Calculated properties

Crystal; Case; Theory; Remark; Result
hydroxylated (101) face of α-cristobalite (SiO₂) bearing 4.9 Q³ silanols per nm²; "etch step (*O)SnF3 + H2O(g) → *OH + SnF3(OH)(g) (H2O breaking the last Sn-O back bond; once the site has reacted with 2 HF; Sn in place of the reacting Si atom; the site also has a dative bond to *OH), periodic slab with a lateral area of 1.63 nm²"; HSE06-D3(BJ)//r2SCAN+rVV10 with a ωB97M-V cluster correction; "r2SCAN+rVV10 missed its lab check on barriers; a better way to the gas may need less; a higher saddle may lie on the way; other bonds change too; the saddle may be that of another motion"; overall barrier (largest rise from any state to a later one, desorption included) 2.37 eV
hydroxyl-covered monoclinic ZrO₂(001) bearing 7.5 μ-OH per nm²; etch step *Zr + *OH + HF(g) + NH3(g) → *Zr-F + H2O(g) + NH3(g) (HF turning OH into H2O, with NH3 as the proton's relay), periodic slab with a lateral area of 1.07 nm²; rev-vdW-DF2//r2SCAN+rVV10; "not checked against measurements; a better way to the gas may need less; a higher saddle may lie on the way; a lower path may exist; the saddle covers only a later part of the step"; overall barrier (largest rise from any state to a later one, desorption included) 2.10 eV
inward migration of atomic hydrogen at the (100) surface of rhodium; initial state: most stable surface site, final state: most stable subsurface site down to 2.15 Å, moving atom: the most weakly adsorbed of 6 H per cell (10.4 nm⁻²), others remain adsorbed; r2SCAN+rVV10 on rescaled rev-vdW-DF2 geometries; "not checked against measurements; the saddle leads to a state with another adatom moved"; overall barrier (without zero-point energy) 1.13 eV